Task: estimate the DFT (r2SCAN) result for the (10-17) surface of Ti2W2C3 [R-3m].
Answer: surface energy 1.90 J/m2

Q: What does r2SCAN+rVV10 give for In<sub>3</sub>Rh<sub>4</sub>Hf [P4/mmm]?
A: The density is 11.85 g/cm³, the energy above competing phases is 3 meV/atom, the cohesive energy is 5.45 eV/atom and the states at Fermi level is 0.41 per eV per atom.

Experiment gives SiC (R3m) a band gap of 2.73 eV (24R, indirect, exciton energy gap (exciton binding energy not added), low temperature, optical absorption and luminescence).
Task: estimate the r2SCAN+rVV10 result for 24R-SiC [R3m].
Answer: computed band gap 2.06 eV

Task: estimate the DFT (r2SCAN) result for the (113) facet of SnAlPt<sub>6</sub> [P4/mmm].
Answer: surface energy 1.68 J/m2